compound & space group & functional & result \\
\hline
Y4ZnAl3 & Imm2 & DFT (r2SCAN) & d$_{NN}$(Al–Al) 2.60 Å; distance between the nearest zinc and aluminum atoms 2.70 Å; distance between the nearest yttrium and aluminum atoms 3.09 Å; distance between the nearest yttrium and zinc atoms 3.11 Å \\
Sr$_3$In$_7$Ga$_2$ & Cmmm, orthorhombic & DFT (r2SCAN) & distance between the nearest indium and gallium atoms 2.68 Å; distance between the nearest strontium and indium atoms 3.35 Å; distance between the nearest strontium and gallium atoms 3.60 Å \\
Mn$_9$(PO$_4$)$_8$ & P$\bar{1}$, triclinic & r²SCAN+U & distance between the nearest phosphorus and oxygen atoms 1.49 Å; distance between the nearest manganese and oxygen atoms 1.83 Å \\
La$_2$Pd$_2$Cu & C2/m, monoclinic & DFT (r2SCAN) & distance between the nearest palladium and copper atoms 2.52 Å; distance between the nearest lanthanum and palladium atoms 3.06 Å; distance between the nearest lanthanum and copper atoms 3.08 Å \\
Ti$_5$Si$_4$ & Pnma, orthorhombic & DFT (r2SCAN) & d$_{NN}$(Si–Si) 2.36 Å; distance between the nearest titanium and silicon atoms 2.48 Å \\
Rh3NdSi2 & Imma & DFT (r2SCAN) & distance between the nearest rhodium and silicon atoms 2.41 Å; distance between the nearest neodymium and rhodium atoms 3.11 Å \\
NiSnS & P213 & DFT (r2SCAN) & distance between the nearest nickel and sulfur atoms 2.33 Å; distance between the nearest nickel and tin atoms 2.56 Å \\
YNi$_4$Pd & F$\bar{4}$3m, cubic & DFT (r2SCAN) & d$_{NN}$(Ni–Ni) 2.41 Å; distance between the nearest nickel and palladium atoms 2.85 Å; distance between the nearest yttrium and nickel atoms 2.85 Å \\
MgZr$_2$F$_{10}$ & C2/c, monoclinic & DFT (r2SCAN) & distance between the nearest magnesium and fluorine atoms 1.93 Å; distance between the nearest zirconium and fluorine atoms 1.99 Å \\
CsCdNpS3 & Cmcm & r²SCAN+rVV10 & distance between the nearest cadmium and sulfur atoms 2.48 Å; distance between the nearest neptunium and sulfur atoms 2.84 Å; distance between the nearest cesium and sulfur atoms 3.50 Å \\
CH3Cl3Sn & Pnma & r²SCAN+rVV10 & distance between the nearest carbon and hydrogen atoms 1.09 Å; distance between the nearest tin and carbon atoms 2.12 Å; distance between the nearest tin and chlorine atoms 2.32 Å \\
K$_2$GaCl$_4$F & P4/mmm, tetragonal & r²SCAN+rVV10 & distance between the nearest gallium and fluorine atoms 1.98 Å; distance between the nearest gallium and chlorine atoms 2.34 Å; distance between the nearest potassium and chlorine atoms 3.19 Å \\
C$_{15}$H$_9$BrCl$_2$O & P2$_1$, monoclinic & r²SCAN+rVV10 & distance between the nearest carbon and hydrogen atoms 1.08 Å; distance between the nearest carbon and oxygen atoms 1.22 Å; d$_{NN}$(C–C) 1.35 Å; distance between the nearest carbon and chlorine atoms 1.73 Å; distance between the nearest carbon and bromine atoms 1.89 Å \\
Mo$_2$CuAl$_5$ & P4/mmm, tetragonal & DFT (r2SCAN) & d$_{NN}$(Al–Al) 2.66 Å; distance between the nearest molybdenum and aluminum atoms 2.66 Å; distance between the nearest molybdenum and copper atoms 2.66 Å \\
Ti$_3$TaIr$_2$ & P4/mmm, tetragonal & DFT (r2SCAN) & distance between the nearest titanium and iridium atoms 2.67 Å; distance between the nearest titanium and tantalum atoms 2.79 Å \\
CaFeRhP$_2$ & I$\bar{4}$m2, tetragonal & DFT (r2SCAN) & distance between the nearest iron and phosphorus atoms 2.32 Å; distance between the nearest rhodium and phosphorus atoms 2.32 Å; distance between the nearest calcium and phosphorus atoms 3.09 Å \\
Pt2AuZn2 & P4/mbm & DFT (r2SCAN) & distance between the nearest platinum and zinc atoms 2.54 Å; d$_{NN}$(Au–Au) 2.84 Å \\
Hf$_4$O & Fdd2, orthorhombic & DFT (r2SCAN) & distance between the nearest hafnium and oxygen atoms 2.23 Å \\
La$_5$AgAu$_4$ & P4/mmm, tetragonal & DFT (r2SCAN) & distance between the nearest lanthanum and gold atoms 3.23 Å; distance between the nearest lanthanum and silver atoms 3.32 Å \\
MnAu$_3$ & P6$_3$/mmc, hexagonal & DFT (r2SCAN) & d$_{NN}$(Au–Au) 2.84 Å; distance between the nearest manganese and gold atoms 2.88 Å \\
Ca$_2$LaZn$_2$ & P4/mbm, tetragonal & DFT (r2SCAN) & d$_{NN}$(Zn–Zn) 2.45 Å; distance between the nearest lanthanum and zinc atoms 3.06 Å; distance between the nearest calcium and zinc atoms 3.33 Å \\
BaAg$_2$F$_4$ & I4$_1$/a, tetragonal & DFT (r2SCAN) & distance between the nearest silver and fluorine atoms 2.19 Å; distance between the nearest barium and fluorine atoms 2.67 Å \\
Ce$_2$Al$_3$Ge$_4$ & Cmce, orthorhombic & DFT (r2SCAN) & distance between the nearest aluminum and germanium atoms 2.52 Å; distance between the nearest cerium and germanium atoms 3.10 Å \\
In$_4$CrCl$_6$ & P4/mnc, tetragonal & r²SCAN+U+rVV10 & distance between the nearest chromium and chlorine atoms 2.38 Å; distance between the nearest indium and chlorine atoms 2.98 Å \\
EuHPO4 & P21/c & DFT (r2SCAN) & distance between the nearest hydrogen and oxygen atoms 0.98 Å; distance between the nearest phosphorus and oxygen atoms 1.52 Å; distance between the nearest europium and oxygen atoms 2.49 Å \\
SrRhPdAs$_2$ & I$\bar{4}$m2, tetragonal & DFT (r2SCAN) & distance between the nearest palladium and arsenic atoms 2.50 Å; distance between the nearest rhodium and arsenic atoms 2.50 Å; distance between the nearest strontium and arsenic atoms 3.36 Å \\
Na$_2$YIO$_6$ & P2$_1$/c, monoclinic & DFT (r2SCAN) & distance between the nearest iodine and oxygen atoms 1.87 Å; distance between the nearest yttrium and oxygen atoms 2.22 Å; distance between the nearest sodium and oxygen atoms 2.37 Å \\
Ti$_6$PdGe & Pm$\bar{3}$, cubic & DFT (r2SCAN) & d$_{NN}$(Ti–Ti) 2.48 Å; distance between the nearest titanium and palladium atoms 2.81 Å; distance between the nearest titanium and germanium atoms 2.83 Å \\
MnCu$_4$Au & Pmmm, orthorhombic & DFT (r2SCAN) & d$_{NN}$(Cu–Cu) 2.54 Å; distance between the nearest manganese and copper atoms 2.60 Å; distance between the nearest copper and gold atoms 2.68 Å \\
MgAu$_4$Zn$_2$In & R$\bar{3}$m, rhombohedral & DFT (r2SCAN) & distance between the nearest gold and zinc atoms 2.74 Å; distance between the nearest magnesium and gold atoms 2.75 Å; distance between the nearest gold and indium atoms 2.84 Å \\
LiBaAgAs$_2$ & I$\bar{4}$m2, tetragonal & DFT (r2SCAN) & d$_{NN}$(As–As) 2.55 Å; distance between the nearest silver and arsenic atoms 2.70 Å; distance between the nearest lithium and arsenic atoms 2.70 Å; distance between the nearest barium and arsenic atoms 3.48 Å \\
CaNi$_3$P$_2$ & C2/m, monoclinic & DFT (r2SCAN) & distance between the nearest nickel and phosphorus atoms 2.19 Å; distance between the nearest calcium and phosphorus atoms 2.93 Å \\